When diamond(111), with one H on each top C atom, after adsorbing 2.3 HF per nm² (cell area 0.88 nm²) is calculated with r²SCAN+rVV10 (remark: a rebuilt layer, which a real surface needn't reach; from a provisional projection), the mean ICOHP per F-C bond, added F with 1 C neighbors is -8.49 eV and the ICOBI-derived mean bond order of F–C bonds formed by added F having 1 C in the first coordination shell is 0.72.